transition-state theory on rev-vdW-DF2//r2SCAN+rVV10 gives the reaction Hf(NMe2)4 → C8H23HfN4* + H* (by C-H scission, on the surface's metal atoms; Hf(NMe2)4 = tetrakis(dimethylamido)hafnium) at a full inhibitor layer of aniline (bound by aniline → C6H6N* + ½ H2; 4.5 per nm²) on bare TiN(100) surface (1.78 nm² supercell, gas pressure 10 Pa) (remark: not checked against measurements; from a constrained structure, not a true saddle; with estimated vibrations) a log10 of the reaction probability per collision (250 °C) of -39.9.

transition-state theory on optB88-vdW//r2SCAN+rVV10 predicts that the reaction OctSH → C8H17S* + H* (by S-H scission; OctSH = 1-octanethiol) on bare molybdenum(110) (1.54 nm² supercell, gas pressure 10 Pa) (remark: r2SCAN+rVV10 missed its lab check on sticking probabilities; an upper limit; no saddle was found) has a log10 of the reaction probability per collision (250 °C) of 0.0.

transition-state theory on rev-vdW-DF2//r2SCAN+rVV10 predicts that the reaction [C2H3O2]* + Mo(C6H6)2 → [C2H3O2]Mo(C6H6)* + C6H6 at a full inhibitor layer of acetic acid (bound by AcOH + OH* → C2H3O2* + H2O; 3.4 per nm²) on amorphous SiO2 with 4.1×10¹⁴ OH/cm² (1.45 nm² supercell, gas pressure 10 Pa) (remark: not checked against measurements; a structure isn't fully relaxed; from a constrained structure, not a true saddle; one patch of a glass that a learned potential made; the slab has a lower form; with estimated vibrations) has a log10 of the reaction probability per collision (250 °C) of -17.7.